{"compound": "GeBi4Te7", "space_group": "P-3m1", "system": "Rh_Bi (site 2 of 2), 1 out of 16", "method": "vdW-DF3-opt1", "remark": "doubtful: it includes the strain energy of another functional's geometry", "energy of substitution [eV]": 0.60}
{"compound": "Ca2Pd6Sb3", "space_group": "P-62m", "method": "PET-OMat-S (machine-learned potential)", "polycrystalline shear modulus in the Voigt-Reuss-Hill approximation [GPa]": 15.17, "VRH-averaged elastic modulus E [GPa]": 42.72, "c11 [GPa]": 94.23, "c12 [GPa]": 78.99, "c13 [GPa]": 58.50, "c33 [GPa]": 114.2}